FeRuRh4 (Pmmm) was studied in r2SCAN, where its states at the Fermi level equals 1.04 per eV per atom.

the La-Ir-Pd compound La8IrPd2 (C2/m) was studied in r2SCAN, where its states at the Fermi level equals 0.90 per eV per atom.

Within r2SCAN, the magnesium silver antimonide MgAg4Sb2 (R-3m) is found to have a states at the Fermi level of 0.21 per eV per atom.

Within r2SCAN, the magnesium aluminum phosphide Mg16Al12P (R3m) is found to have a states at the Fermi level of 0.36 per eV per atom.